Task: estimate the an optimally tuned hybrid (PBE-based) result for Zn4Ta2O9 (P-3c1).
Answer: tuned share of exact exchange at short range 24.3 % and spread of the Wannier function that it's tuned on 1.08 Å²

Q: What does r2SCAN give for (SF6)(F2) (C2/c)?
A: The net magnetic moment is 0.0 μB/atom.

Task: estimate the r2SCAN result for CdSc$_{4}$Hf(AsO$_{4}$)$_{6}$ (Imm2, no. 44).
Answer: net magnetic moment 0.0 μB/atom

Task: estimate the r2SCAN result for Ti$_{3}$CuAu$_{2}$ (P2$_{1}$/m, no. 11).
Answer: largest atomic moment 0.91 μB, magnetisation 0.00 T, size of the spin polarisation at Fermi level 0.00 % and lead of parallel spins over the best other order -7 meV per magnetic atom

Q: What does RPBE give for TbNiRhAs$_{2}$(112) (P4/nmm, no. 129)?
A: The adsorption energy of whole CO2 in RPBE is -0.48 eV.

Task: estimate the band alignment in G0W0 (on r²SCAN's bands) result for the (100) facet of Ga$_{3}$Al$_{2}$O$_{6}$(AsO$_{4}$) (C2/m, no. 12) (remark: about 0.8 eV more on a face of like energy).
Answer: ionisation energy by G0W0 9.13 eV and electron affinity by G0W0 at the most stable face 3.01 eV

Task: estimate the r²SCAN+rVV10 result for PbZn$_{5}$BeIn$_{8}$Se$_{20}$ (I$\bar{4}$, no. 82).
Answer: formation energy -0.7 eV/atom

Q: What does r²SCAN+rVV10 give for CaSnTeSe(210) (P4/mmm, no. 123)?
A: The surface energy is 0.4 J/m2.